Calculated properties

unsupported 6-cation-layer ZrO2 (-111) slab cleaved from the monoclinic P21/c phase, bare, doped with 1 Al for Zr and 1 F for O per 44 Å² cell, dopants in the outermost cation layer
functional: LDA on r2SCAN+rVV10 geometries
remark: the same calculation in r2SCAN+rVV10 missed its lab check
E_seg (referenced to the film center, negative if favorable): -0.928 eV per Al

calcium and titanium co-doped AlN, hexagonal BN-like polymorph with planarity enforced, 16.7% and 16.7% of cation sites respectively, clamped to the wurtzite phase's (0001) plane at +2% biaxial strain, one quasi-random Al32Ca8Ti8N48 cell
functional: PBEsol
remark: not checked against measurements
energy relative to the wurtzite film: 172.5 meV per formula unit

(Na, Sc)-codoped w-ZnO with Na on 8.33% and Sc on 8.33% of cation sites, stress-free, one quasi-random Zn40Na4Sc4O48 cell, single domain
functional: r2SCAN+rVV10
remark: this method missed its lab check
d33 piezoelectric coefficient: 21.1 pm/V
d31 piezoelectric coefficient: -9.2 pm/V
d15 piezoelectric coefficient: -12.9 pm/V
thin-film piezoelectric coefficient d33,f along c, substrate-clamped: 9.16 pm/V

antiferrodistortive strontium titanium oxide, platinum dopant on a titanium site, net spin 0 μB at charge 0 and 1 μB at charge -1
functional: r2SCAN
remark: one charge would lose its carrier to a band; depends on the cell's size; may include a distortion of the host itself; from an extrapolated curve; such barriers missed their lab check, and real ones can be far lower
classical electron capture barrier at charge 0 from the configuration coordinate diagram: 0.51 eV
Marcus barrier height for electron trapping at the defect with charge 0: 0.50 eV
Marcus hole-capture barrier, q = -1: 0.50 eV

perovskite SrZrO3 with 2 K for Sr and 1 O vacancy in 8 formula units, lowest arrangement found, stress-free, space group Pm, pseudocubic axes a ≤ b ≤ c
functional: r2SCAN+rVV10
remark: not checked against measurements; the cell is polar, so this may be a frozen ferroelectric's response; includes local shifts around the defects
point-charge polarization with formal ionic charges: 2.8 μC cm⁻²

polar orthorhombic (Pca21) HfO2 with Y on 6.25% of the cation sites and Nb on 6.25% of the cation sites, (001) film at +2% biaxial strain, one quasi-random Hf28Y2Nb2O64 cell, lowest unconstrained path found for polarization reversal in 32 formula units
functional: r2SCAN
remark: not checked against measurements; the path passes a structure below both polar states; its saddle is one of uniform reversal
ferroelectric switching barrier: 3.8 meV per formula unit

niobium arsenide (#109), free-standing 0.69 nm thick (100) film, 4 atomic layers, with 2.4 Cl atoms/nm² adsorbed in an ordered layer on the top face, 300 K, current along [010]
functional: r2SCAN
remark: not checked against measurements; a slightly lower magnetic state may exist
width-normalised ballistic conductance for a chemical potential shift of -0.2 eV: 3.48 G₀/nm
width-normalised ballistic conductance for a chemical potential shift of -0.1 eV: 2.69 G₀/nm
width-normalised ballistic conductance for a chemical potential shift of +0.1 eV: 3.33 G₀/nm
width-normalised ballistic conductance for a chemical potential shift of +0.2 eV: 3.08 G₀/nm

α-cristobalite SiO2(101) with 4.9 single silanols per nm², reaction O-Ta(NMe2)2(OH)2* + H2O → O-Ta(NMe2)(OH)3* + HNMe2 (co-reactant's ligand exchange; following O-H* + Ta(NMe2)5 → O-Ta(NMe2)4* + HNMe2 and then O-Ta(NMe2)4* + H2O → O-Ta(NMe2)3(OH)* + HNMe2 and then O-Ta(NMe2)3(OH)* + H2O → O-Ta(NMe2)2(OH)2* + HNMe2; the grafted Ta is bonded to one O and one OH of the surface), 1.63 nm² cell
functional: transition-state theory on r2SCAN+rVV10
remark: this method missed its lab check on barriers; the products lie above the transition state
log10 of the number of barrier crossings per second per free site from the gas at 1 Torr and 400 °C: 5.0
log10(k/s⁻¹) from the adsorbed state at 100 °C: 8.8
log10(k/s⁻¹) from the adsorbed state at 200 °C: 9.5
log10(k/s⁻¹) from the adsorbed state at 300 °C: 10.0
log10(k/s⁻¹) from the adsorbed state at 400 °C: 10.4

amorphous ternary oxide containing indium and gallium in a mole ratio of 2 to 1, O atom (bonded to 2 In and 1 Ga; 2.95 Å from the defect) at interstitial H (charge +1; as a hydroxyl; nearest metals In at 2.6 Å, Ga at 2.6 Å, In at 2.7 Å, In at 2.8 Å and In at 3.5 Å)
functional: r2SCAN
remark: not checked against measurements; a learned potential made the glass; without the cell's charged background, about 0.2 eV higher per unit of positive charge; with the core hole its sign may differ
initial-state O 1s core-level shift (CLS) from the mean O binding energy in the defect-free film: -0.01 eV
O 1s binding energy shift in the initial-state approximation, relative to the same atom without the defect: 0.06 eV

InAl3P4 (P-43m), interstitial Mg, an ordered alloy
functional: HSE06
remark: a lower state may be missing; a less sure level; may be too deep; a charge may not be stable; the host's gap may be too narrow; this method missed its lab check
(+2/+1) CTL above the VBM: 2.11 eV
(+2/+1) CTL below the CBM: 0.29 eV

cubic BN (F-43m) doped with O on 3.12% of the N sites (2.7×10²¹ cm⁻³), periodic array of neutral dopants, at the undoped r2SCAN lattice, no spin-orbit coupling
functional: HSE06 on r2SCAN geometries
remark: not checked against measurements
valence-band shift ΔEv relative to the undoped crystal, aligned at the host cores: -0.123 eV
unfolded weight at the valence band edge Ev: 99 %
O-projected weight of the valence-band edge: 1.6 %
EC(doped) − EC(undoped) with the host cores aligned: -0.216 eV
CBM spectral weight: 97 %
CBM weight on O: 2.5 %

reaction N2H4* → 2 NH2* on Ir(111) precovered with 1.9 hfac per nm², 1.61 nm² cell, hfac: hexafluoroacetylacetonate
functional: r2SCAN+rVV10//rev-vdW-DF2
remark: the same calculation in rev-vdW-DF2 missed its lab check on clean surfaces' barriers; the barrier may be too low, as DFT didn't follow the whole path
energy barrier for the surface reaction from the adsorbed initial state: 0.70 eV

a-SiO2 between two TiN(001) contacts (1.7 extra O/nm²), added O atom (bonded to 1 Si at 1.58 Å and 1 Ti at 1.84 Å with an angle of 134°; 1.8 Å into the amorphous SiO2 from the electrode's outer plane) at interstitial O (1.8 Å into the amorphous SiO2 from the electrode's outer plane) in a stack
functional: LAK ΔSCF on r2SCAN geometries
remark: atoms' shifts narrowly missed their lab check; one small model of the interface; the shift's zero is unsure by a few tenths of an eV
O 1s XPS chemical shift from the mean binding energy 3–5.5 Å from the metal electrode in defect-free amorphous SiO2: -2.23 eV

amorphous In-Ga oxide (In:Ga = 1:5), O atom (neighbours Ga at 1.80 Å (which has 4 O), Ga at 1.83 Å (4 O), Ga at 2.00 Å (5 O)), defect-free, quenched sample 7, 1 eV broadening, energy scale calibrated to ZnO's measured peak
functional: r2SCAN with a full core hole
remark: not checked against measurements; a learned potential made the glass
O K-edge XAS peak cross-section (1st of 3 peaks): 1.03 Mb
oxygen K-edge photoabsorption cross section at peak 2 of 3: 0.85 Mb
O K-edge XANES peak cross-section (peak 3 of 3): 0.41 Mb

amorphous In-Ga-Zn-O (In:Ga:Zn = 1:3:6), Zn atom (bonded to 4 O; 2.77 Å from the defect) at an O vacancy holding two H (charge 0; as two H on metals; the missing O was bonded to 4 Zn; nearest metals Zn at 1.8 Å, Zn at 2.1 Å, Zn at 2.4 Å, Zn at 2.8 Å and Ga at 3.4 Å)
functional: LAK on r2SCAN geometries
remark: such values missed their lab check; a learned potential made the glass
⁶⁷Zn quadrupolar coupling constant C_Q: 39.4 MHz

heavily Ge-doped InN (P6₃mc) at a doping level of 4.5×10²⁰ cm⁻³ (1.39% of In replaced), periodic array of neutral dopants, at the undoped r2SCAN lattice, no spin-orbit coupling
functional: LAK on r2SCAN geometries
remark: not checked against measurements
rigid-band Fermi level above the CBM of the pristine host at the same electron density: 1.178 eV
DOS(EF) of the pristine host under equivalent rigid-band electron doping: 1e+21 per eV per cm³

substitutional hydrogen on an oxygen site, H_O, in amorphous gallium tin zinc oxide (Ga:Sn:Zn = 1:2:4), mean over sites
functional: HSE06 + transition-state theory with r2SCAN prefactors
remark: a learned potential made the glass; not checked against measurements
order of magnitude (log10) of the per-second rate of the lowest-barrier H hop among the metals at 100 °C, charge state +1: -7.5
order of magnitude (log10) of the per-second rate of the lowest-barrier H hop among the metals at 250 °C, charge state +1: -1.5
order of magnitude (log10) of the per-second rate of the lowest-barrier H hop among the metals at 400 °C, charge state +1: 1.7

near-interfacial Cu_i defect in a SiO2/Si3N4 stack, 0.5 Å into the amorphous SiO2 from interface 2, bonded to 2 N + 2 O at charge +2, bonded to 1 N + 1 O + 2 Si at charge -1, Fermi level at the VBM of amorphous Si3N4, against fcc Cu
functional: HSE06
remark: one site in one model; a hybrid's energy for a metal is a doubtful reference; not checked against measurements
E_form(q = +2): 0.19 eV
E_form(q = 0): 3.26 eV

[Bi(NO3)2(H2O)4]+ in water, dodecahedral, singlet, ligand bound by 4 O; ligand, in any protonation state: nitrate
functional: B3LYP-D4/C-PCM with 12 explicit outer waters
remark: a structure keeps a stray imaginary mode
mean Bi–O_ligand bond distance: 2.635 Å
mean bond length ⟨Bi–Ow⟩: 2.434 Å
number of hydrogen bonds accepted from the solute by outer-shell water molecules: 8
count of accepted hydrogen bonds from outer-sphere water: 5

nitrogen substituting for oxygen together with added hydrogen near the amorphous SiO2/amorphous InGaZnO4 interface, 6.5 Å into the amorphous InGaZnO4 from interface 1
functional: HISS
remark: one site in one model; a metastable level in HSE06; the same calculation in HSE06 missed its lab check
ε(+1/0) − E_VBM, a-InGaZnO4: 1.54 eV

bare GaN(10-10), etch step PF3(g) → F (on 1 Ga) + PF2 (on 1 Ga and 1 N), with the surface's Ga-N formed, and Ga-N parted (PF3 breaking its P-F bond), 0.99 nm² cell
functional: HSE06-D3(BJ)//r2SCAN+rVV10
remark: not checked against measurements; the path starts from an adduct; the saddle covers only a later part of the step; the saddle covers only part of the step
Ea (reverse): 1.52 eV

monoclinic HfO2 (P21/c), interstitial Ag, charge 0, spin 1/2, about C1 symmetry, nucleus: O with 4 Hf at 2.11 to 2.32 Å, 2.9 Å from the atom with the most spin
functional: DD-PBE0 on HSE06 geometries
remark: this charge is never the stable one
¹⁷O hyperfine coupling (Axx + Ayy + Azz)/3: -13.5 MHz
anisotropic part b of the ¹⁷O hyperfine interaction (A∥ = a_iso + 2b): -7.14 MHz
oxygen-17 quadrupole coupling constant (QCC): 0.51 MHz
spin density integrated over the atom's Voronoi cell: 0.066 electrons

H-terminated Si(001)-(2×1) slab with both in-plane lattice constants changed by −3.0%, neutral N atom on Si's site, 2.22 nm² cell
functional: r2SCAN+rVV10
remark: includes a rearrangement of the surface
Hirshfeld charge of the N atom (in the top atomic layer): -0.22 e
Hirshfeld charge of the N atom (in the third atomic layer (between the dimer rows)): -0.32 e
Hirshfeld charge of the N atom (in the third atomic layer (under a dimer row)): -0.32 e
Hirshfeld charge of the N atom (in the fourth atomic layer (between the dimer rows)): -0.31 e
Hirshfeld charge of the N atom (in the fourth atomic layer (under a dimer row)): -0.24 e
Hirshfeld charge of the N atom (in the sixth atomic layer): -0.31 e

Al_Si defect near the polar-face SiO2/4H-SiC interface, 1.4 Å into the 4H-SiC from interface 2, the C face, (000-1), of 4H-SiC against SiO2, at a site bonded to 4 C
functional: HSE06
remark: one site in one model; this method missed its lab check
(0/-1) charge transition level above the VBM of 4H-SiC: 0.90 eV
0/-1 defect level measured down from the conduction-band bottom of 4H-SiC: 2.24 eV
ε(0/-1) − E_VBM, a-SiO2: 3.26 eV
energy from the 0/-1 transition level up to the amorphous SiO2 CBM: 4.21 eV

amorphous ternary oxide containing gallium and zinc in a mole ratio of 1 to 2, Zn atom (bonded to 2 O and 2 H; to 3 O without the defect; 1.55 Å from the defect) at an O vacancy holding two H (charge 0; as two H on metals; the missing O was bonded to 4 Zn; nearest metals Zn at 1.6 Å, Zn at 1.8 Å, Zn at 2.3 Å, Zn at 2.6 Å and Zn at 3.4 Å)
functional: r2SCAN
remark: such values missed their lab check; a learned potential made the glass; the sign means little, as η is near 1
⁶⁷Zn quadrupolar coupling constant C_Q: 15.2 MHz
quadrupole asymmetry parameter η: 0.92

clean W(110), C atom (bonded to H and 2 C, and to 3 W of the surface) of intact adsorbed Pt(MeCp)Me3, coverage 0.88 per nm²
functional: r2SCAN ΔSCF on r2SCAN+rVV10 geometries
remark: not checked against measurements; partly dissociated, with a bond stretched by over 18%; at best metastable, as a reacted form is lower
core-level C 1s binding-energy shift (relative to C bonded to H, 2 C and Pt in gaseous Pt(MeCp)Me3, 1.41, 1.43 and 2.33 Å from its heavy neighbours, after adding the adsorbate-free surface's work function): -0.84 eV
initial-state part of the C 1s shift (relative to C bonded to H, 2 C and Pt in gaseous Pt(MeCp)Me3, 1.41, 1.43 and 2.33 Å from its heavy neighbours, after adding the adsorbate-free surface's work function): 1.69 eV
final-state (screening) part of the C 1s shift (relative to C bonded to H, 2 C and Pt in gaseous Pt(MeCp)Me3, 1.41, 1.43 and 2.33 Å from its heavy neighbours, after adding the adsorbate-free surface's work function): -2.53 eV

amorphous ternary oxide containing indium and zinc in a mole ratio of 5 to 1, In atom (neighbours O at 2.09, 2.15, 2.21, 2.24, 2.26 and 2.45 Å; nearest metal In at 3.15 Å; 2.52 Å from the defect) at an O vacancy (charge +2; the missing O was bonded to 3 In; nearest metals In at 2.3 Å, In at 2.5 Å, In at 3.2 Å, In at 3.6 Å and In at 3.7 Å)
functional: r2SCAN
remark: such values missed their lab check, which had only other elements; a learned potential made the glass; includes a lasting rearrangement of the glass
indium-115 quadrupolar coupling C_Q: 321 MHz
quadrupole asymmetry parameter η: 0.16

adsorbate-free In0.5Ga0.5As(110), etch step *AsH2 + *AsH → *As + AsH3(g) (AsH3 forming from AsH2 and a neighbouring AsH; once the site has reacted with 3 HCl), 1.46 nm² cell
functional: RPBE//r2SCAN+rVV10
remark: not checked against measurements; the alloy is an ordered stand-in; the initial surface may have a lower form; the product's form varies between like surfaces
energy of reaction to the adsorbed products, before desorption: 0.52 eV

amorphous In-Ga-Zn-O (In:Ga:Zn = 3:1:1), Zn atom (neighbours O at 1.92, 1.98 and 1.99 Å; H at 1.63 Å; nearest metal In at 3.15 Å; 1.63 Å from the defect) at interstitial H (charge -1; as H on metal; nearest metals Zn at 1.6 Å, In at 1.9 Å, In at 2.3 Å, Zn at 3.0 Å and Zn at 3.5 Å)
functional: HSE06 ΔSCF on r2SCAN geometries
remark: not checked against measurements; a learned potential made the glass; usually not the lowest form at this charge; without the cell's charged background, about 0.2 eV higher per unit of positive charge
ΔBE(Zn 2p) relative to the Zn mean in the defect-free film: 0.11 eV

cubic yttrium(III) oxide, complex formed by a nitrogen dopant on an oxygen site and an aluminum dopant on an yttrium site, charge +2, spin 1/2, on the Y site with 6 O at a mean 2.28 Å, about C1 symmetry, nucleus: Y with 6 O at 2.19 to 2.54 Å, 3.47 Å from the atom with the most spin
functional: PBEsol on HSE06 geometries
remark: the isotropic part lacks core polarization
⁸⁹Y isotropic hyperfine coupling constant: -5.73 MHz
anisotropic ⁸⁹Y hyperfine parameter b (A∥ = a + 2b): -0.95 MHz

Al4Sb3As (P-43m), Zr on Al's site, an ordered alloy, in the growth that favours it most, with chemical potentials relative to the elements of -1.66 eV for Zr and -0.15 eV for Al
functional: r2SCAN+rVV10 with HSE06 band edges + a polaron self-interaction correction
remark: not checked against measurements
defect formation energy ΔHD,q (q = 0, EF = EV): 2.60 eV

slab model of the antipolar orthorhombic Pbca ZrO2 (100) surface (free-standing, 6 cation layers), indexed on a 10.1 × 5.3 × 5.1 Å cell, with 1 × (O replaced by NH) on each face per 27 Å² cell
functional: one-shot HSE06 on r2SCAN+rVV10 orbitals and geometries
remark: not checked against measurements; the bare film is only metastable
substitution energy relative to the clean slab, per O replaced by NH, with NH3 as reactant and H2O as by-product (negative if exothermic): 1.196 eV